Calculated properties

- hexagonal GaIn3Se4 (P-6m2), substitutional S impurity at the Se site (site 1 of 4), 1 in 24: vdW-DF2 calculated largest energy gap near the Fermi level 0.297 eV, calculated ε(lowest unoccupied) − ε(highest occupied) 0.297 eV
- orthorhombic GaSc3N4 (Pmmm), substitutional Si impurity at the N site (site 4 of 5), 3.12% Si: DFT-HSE06 calculated largest energy gap near the Fermi level 0.834 eV, calculated ε(lowest unoccupied) − ε(highest occupied) 0.834 eV, total spin moment per cell 1 μB, maximum local spin moment 0.265 μB
- monoclinic Al3InN4 (Pm), neutral N vacancy (site 3 of 8), 32-atom cell: DFT-r2SCAN calculated largest energy gap near the Fermi level 2.052 eV, calculated ε(lowest unoccupied) − ε(highest occupied) 0.231 eV
- ilmenite-type NbLiO3 (R-3): B3LYP calculated largest energy gap near the Fermi level 5.804 eV, calculated ε(lowest unoccupied) − ε(highest occupied) 5.804 eV [measured: NbLiO3 (trigonal, R3c): band gap 4.2 eV (single crystal)]
- BeCu2I4 (I-42m), Zn substituting for Cu, 1 in 10: DD-r2SCANH calculated largest energy gap near the Fermi level 1.932 eV, calculated ε(lowest unoccupied) − ε(highest occupied) 1.587 eV, total spin moment per cell 1 μB, maximum local spin moment 0.434 μB
- NaHgBiF6 (P3): M05 calculated largest energy gap near the Fermi level 5.943 eV, calculated ε(lowest unoccupied) − ε(highest occupied) 5.943 eV
- orthorhombic Hg4MgSTe4 (Imm2): HISS calculated largest energy gap near the Fermi level 0.523 eV, calculated ε(lowest unoccupied) − ε(highest occupied) 0.523 eV
- cubic GaCuRhTa (F-43m): r2SCANh calculated largest energy gap near the Fermi level 0.465 eV, calculated ε(lowest unoccupied) − ε(highest occupied) 0.465 eV